DFT results

Crystal & Symmetry & Method & Result \\
\hline
HfGeZrTiO$_{8}$ & P2, #3 & DFT (PBEsol) & mean distance from Hf to its 6 nearest neighbours 2.053 Å; mean distance from Ge to its 6 nearest neighbours 1.920 Å \\
HfTi$_{3}$O$_{8}$ & Immm, #71 & DFT (PBEsol) & mean distance from Hf to its 6 nearest neighbours 2.054 Å \\
HfCl$_{4}$ (hafnium tetrachloride) & P2/c, #13 & r2SCAN+D3(BJ) & mean distance from Hf to its 6 nearest neighbours 2.468 Å \\
HfTiO4 & P2/c & DFT (PBE) & mean distance from Hf to its 6 nearest neighbours 2.075 Å \\
HfSn$_{2}$SiO$_{8}$ & P$\bar{1}$, #2 & DFT (PBE) & mean distance from Hf to its 6 nearest neighbours 2.165 Å \\
HfZrTi$_{3}$MoN$_{6}$ & Cm, #8 & DFT (PBEsol) & mean distance from Hf to its 6 nearest neighbours 2.183 Å; mean distance from Zr to its 6 nearest neighbours 2.223 Å \\
HfZrTa4Nb6N12 & Cm & DFT (PBEsol) & mean distance from Hf to its 6 nearest neighbours 2.238 Å; mean distance from Zr to its 6 nearest neighbours 2.254 Å \\
HfAl$_{4}$NbC$_{6}$ & C2/m, #12 & DFT (PBE) & mean distance from Hf to its 6 nearest neighbours 2.248 Å; mean distance from Al to its 6 nearest neighbours 2.188 Å \\
Hf$_{3}$Zr$_{2}$N$_{5}$ & C2/m, #12 & DFT (PBE) & mean distance from Hf to its 6 nearest neighbours 2.258 Å \\
Sr$_{3}$ZrHfTiO$_{9}$ & Amm2, #38 & DFT (r2SCAN) & mean distance from Hf to its 6 nearest neighbours 2.052 Å \\
Hf2NbZr2N5 & C2/m & DFT (PBE) & mean distance from Hf to its 6 nearest neighbours 2.243 Å; mean distance from Nb to its 6 nearest neighbours 2.299 Å \\
Li$_{2}$HfO$_{3}$ (lithium hafnate) & C2/c, #15 & DFT (PBE) & mean distance from Hf to its 6 nearest neighbours 2.090 Å \\
HfVO$_{4}$ & P2$_{1}$/c, #14 & DFT (PBEsol) & mean distance from Hf to its 6 nearest neighbours 2.068 Å \\
HfZrI8 & P2 & PBE+D3(BJ) & mean distance from Hf to its 6 nearest neighbours 2.852 Å; mean distance from Zr to its 6 nearest neighbours 2.874 Å \\
HfSi$_{3}$O$_{8}$ & Immm, #71 & DFT (r2SCAN) & mean distance from Hf to its 6 nearest neighbours 2.010 Å \\
Al$_{4}$HfZrO$_{10}$ & Amm2, #38 & DFT (r2SCAN) & mean distance from Hf to its 6 nearest neighbours 2.072 Å \\
HfTiSi$_{2}$O$_{8}$ & Imm2, #44 & DFT (PBEsol) & mean distance from Hf to its 6 nearest neighbours 2.040 Å \\
Sn$_{4}$Ge$_{2}$HfSiO$_{16}$ & Fmmm, #69 & DFT (r2SCAN) & mean distance from Hf to its 6 nearest neighbours 2.099 Å \\
WHf$_{2}$MoSe$_{8}$ & Pmm2, #25 & PBE+D3(BJ) & mean distance from Hf to its 6 nearest neighbours 2.651 Å \\
Hf2TiC3 & Immm & DFT (PBEsol) & mean distance from Hf to its 6 nearest neighbours 2.270 Å \\
BaSrHfZrO$_{6}$ & C2/c, #15 & DFT (r2SCAN) & mean distance from Hf to its 6 nearest neighbours 2.077 Å; mean distance from Zr to its 6 nearest neighbours 2.102 Å \\
HfTi$_{2}$VO$_{8}$ & P$\bar{1}$, #2 & DFT (PBEsol) & mean distance from Hf to its 6 nearest neighbours 2.060 Å \\